First-principles data

| Formula | Space group | Case | Method | Result |
|---|---|---|---|---|
| CaCdCl4 | P2/m | - | PBE+D3(BJ) | lowest q = 0 optical phonon frequency ν_opt (minus sign if imaginary) 52.91 cm⁻¹; mean high-frequency relative permittivity 3.126; zero-frequency electronic refractive index (directional average) 1.768 |
| 2H-WSSe | - | sheared by +1.5% between the [1-100] and [11-20] axes | GFN1-xTB (tight binding) | lowest q = 0 optical phonon frequency ν_opt (minus sign if imaginary) 23.12 cm⁻¹ |
| CdHgCu2S4 | P3m1 | - | PET-OMat-S (machine-learned potential) | lowest q = 0 optical phonon frequency ν_opt (minus sign if imaginary) 25.58 cm⁻¹ |
| Al2NP | R3m | - | rVV10 | lowest q = 0 optical phonon frequency ν_opt (minus sign if imaginary) 153.9 cm⁻¹ |